Q: What does r²SCAN+rVV10 with HSE06 band edges give for a H interstitial defect (H_i) in SnZnCuAgTe4 (I-4)?
A: The donor level (+/0) above E_v is 0.43 eV and the donor ionization energy (+/0) is 0.01 eV.

Task: estimate the r²SCAN with HSE06 band edges result for the N self-interstitial (N_i) in YSi3N5 (P2_12_12_1).
Answer: donor level (+/0) above E_v 2.23 eV, donor ionization energy (+/0) 2.92 eV, acceptor ionization energy (0/-) 2.42 eV, acceptor level (0/-) below E_c 2.73 eV, transition level (-/3-) above E_v 2.98 eV and transition level (-/3-) below E_c 2.16 eV

Task: estimate the DD-RSH-CAM result for Sr on Ag's site in AgCuHgGeS4 (I-4).
Answer: donor level (+/0) above E_v 1.34 eV and donor ionization energy (+/0) 0.00 eV

Task: estimate the HSE06 result for the O self-interstitial (O_i) in triclinic V2Mg2O7.
Answer: double donor level (2+/+) above E_v 1.28 eV, double donor level (2+/+) below E_c 3.19 eV, donor level (+/0) above E_v 1.64 eV, donor ionization energy (+/0) 2.82 eV, transition level (0/2-) above E_v 2.94 eV and transition level (0/2-) below E_c 1.53 eV

Q: What does r²SCAN+rVV10 with HSE06 band edges give for a N atom occupying a S lattice site (NS) in SnCdCu2Te2S2 (Fmm2)?
A: The acceptor ionization energy (0/-) is 0.03 eV and the acceptor level (0/-) below E_c is 0.53 eV.

Task: estimate the r²SCAN result for the H-B pair (H_i–B_N) in hexagonal BN (remark: B_N–H_i(-3) may not be converged; at or just beyond a band edge in HSE06).
Answer: transition level (-/3-) above E_v 5.16 eV

Task: estimate the r²SCAN+rVV10 with HSE06 band edges result for a H interstitial defect (H_i) in potassium indium bromide KInBr4 (Pnna).
Answer: transition level (+/-) above E_v 2.65 eV and transition level (+/-) below E_c 1.45 eV

Task: estimate the r²SCAN with HSE06 band edges result for an As monovacancy (VAs) in MgSiAsP (I2_12_12_1).
Answer: acceptor ionization energy (0/-) 1.24 eV and acceptor level (0/-) below E_c 0.65 eV

Task: estimate the r²SCAN with HSE06 band edges result for Mg on Nd's site in NdBi2O4I (P4/mmm) (remark: further charges may be stable; 4f levels left out).
Answer: transition level (+/-) above E_v 0.24 eV and transition level (+/-) below E_c 1.80 eV

Task: estimate the HSE06 result for Se on P's site in SrCa4P8 (C2/m) (site 8j at 0.22 0.35 0.73).
Answer: donor level (+/0) above E_v 1.38 eV, donor ionization energy (+/0) 0.49 eV, acceptor ionization energy (0/-) 1.43 eV and acceptor level (0/-) below E_c 0.44 eV

Task: estimate the HSE06 result for an O atom occupying a Se lattice site (OSe) in gallium selenide GaSe2 (P1) (site 1a at 0.84 0.42 0.97).
Answer: acceptor ionization energy (0/-) 1.41 eV and acceptor level (0/-) below E_c 0.19 eV

Task: estimate the HSE06 result for In on Hf's site next to interstitial F in monoclinic HfO2 (P21/c) (remark: In_Hf–F_i(0) can rearrange into a lower defect; the host may rearrange around In_Hf–F_i(0); In_Hf–F_i can rearrange into a lower defect).
Answer: transition level (0/2-) above E_v 1.83 eV and transition level (0/2-) below E_c 3.85 eV